Computed values

WB (C2/c) was studied in HSEsol, where its density of states within about 0.4 eV of the Fermi level equals 0.298 states/eV per atom.
Mg2Co2Ge (P4/mbm) was studied in r2SCAN+rVV10, where its density of states within about 0.4 eV of the Fermi level equals 0.552 states/eV per atom, its spin polarisation near the Fermi level equals 0.07 % and its largest spin moment on one atom equals 0.578 μB.
The Fe(Pt) defect in PtAg3 (Pm-3m) (sublattice concentration 1/8) was studied in DFT-PBEsol, where its density of states within about 0.4 eV of the Fermi level equals 0.429 states/eV per atom, its spin polarisation near the Fermi level equals -31.30 %, its net spin moment of the cell equals 3.235 μB and its largest spin moment on one atom equals 3.207 μB.
FeMn4CoPt4 (Amm2) was studied in DFT-PBEsol, where its density of states within about 0.4 eV of the Fermi level equals 1.080 states/eV per atom, its spin polarisation near the Fermi level equals 27.42 %, its largest spin moment on one atom equals 3.597 μB and its energy of mixing from FeCo5Pt4 and FeMn5Pt4 in the Amm2 structure equals 29.50 meV/atom.
Within DFT-r2SCAN, Rh7Ga (Fm-3m) is found to have a density of states within about 0.4 eV of the Fermi level of 0.984 states/eV per atom.
Within DFT (LDA), the Ge(Ga) defect (site 1 of 2) in AgGa2Se4 (I-4) (sublattice concentration 1/10) is found to have a density of states within about 0.4 eV of the Fermi level of 0.585 states/eV per atom.
Within DFT (LDA), Y6Al2N (Fm-3m) is found to have a density of states within about 0.4 eV of the Fermi level of 0.760 states/eV per atom.
Within HSE03, Ta3Nb5C4 (P3m1) is found to have a density of states within about 0.4 eV of the Fermi level of 0.262 states/eV per atom.
Within DFT-r2SCAN, the P(S) defect (site 7 of 7) in Ta2W2S7Se (Cm) (sublattice concentration 1/21) is found to have a density of states within about 0.4 eV of the Fermi level of 0.307 states/eV per atom.
Within HISS, NbV4Pt5 (P4/mmm) is found to have a density of states within about 0.4 eV of the Fermi level of 0.425 states/eV per atom.
The Ag(Rh) defect (4-fold site) in La2Rh3CuAl4 (P-4m2) (sublattice concentration 1/12) was studied in DFT-r2SCAN, where its density of states within about 0.4 eV of the Fermi level equals 0.689 states/eV per atom.
A neutral C vacancy in Lu5Ge3C (P63/mcm) (36-atom cell) was studied in DFT-r2SCAN, where its density of states within about 0.4 eV of the Fermi level equals 0.315 states/eV per atom.
The Zn(In) defect in PtInF6 (C2/m) (sublattice concentration 1/4) was studied in rVV10, where its density of states within about 0.4 eV of the Fermi level equals 0.373 states/eV per atom.
Within DFT-HSE06, La2Pt3Al4Sn (P-4m2) is found to have a density of states within about 0.4 eV of the Fermi level of 0.470 states/eV per atom.
rock-salt lanthanum monoselenide (Fm-3m) was studied in DFT-PBEsol, where its density of states within about 0.4 eV of the Fermi level equals 0.550 states/eV per atom and its highest zone-centre vibration of the computed cell equals 187.9 cm⁻¹.
Within rVV10, Li substituting for Ag in AgAl7 (Fm-3m) (1 in 4) is found to have a density of states within about 0.4 eV of the Fermi level of 0.384 states/eV per atom.
LaCoIr (Imma) was studied in LDA (VWN), where its density of states within about 0.4 eV of the Fermi level equals 1.247 states/eV per atom.
Within HISS+SOC, YRu2AsP (Fmm2) is found to have a density of states within about 0.4 eV of the Fermi level of 0.242 states/eV per atom.
Within BEEF-vdW, the Ge(i)⁰ defect in SrAg2GaGe (I4mm) (25-atom supercell) is found to have a density of states within about 0.4 eV of the Fermi level of 0.339 states/eV per atom.
Within r2SCAN+SOC, a neutral Cu-on-Au antisite (site 5 of 5) in Au12Cu3Zn (P4/mmm) (32-atom cell) is found to have a density of states within about 0.4 eV of the Fermi level of 0.288 states/eV per atom.
Within HSE06+D3(BJ), a neutral S vacancy (site 3 of 6) in MoVS3Se (P3m1) (36-atom cell) (remark: doubtful: the run may have ended in a false, metastable or unconverged electronic or spin state) is found to have a density of states within about 0.4 eV of the Fermi level of 0.063 states/eV per atom, a spin polarisation near the Fermi level of -22.64 %, a net spin moment of the cell of 4.287 μB and a largest spin moment on one atom of 1.148 μB.
Zr2V3Ir (P63/mmc) was studied in TM, where its density of states within about 0.4 eV of the Fermi level equals 1.031 states/eV per atom.
The Ge(Al) defect (next to 6 Al, 3 Co, 4 Ir and 1 Rh) in Ir2RhCoAl4 (R-3m) (sublattice concentration 1/16) was studied in DFT-HSE06, where its density of states within about 0.4 eV of the Fermi level equals 0.238 states/eV per atom, its spin polarisation near the Fermi level equals 46.74 % and its largest spin moment on one atom equals 1.578 μB.
Within r2SCAN+SOC, the La(Ba) defect (site 1 of 2) in BaAlGe (P63/mmc) (sublattice concentration 1/16) is found to have a density of states within about 0.4 eV of the Fermi level of 0.436 states/eV per atom.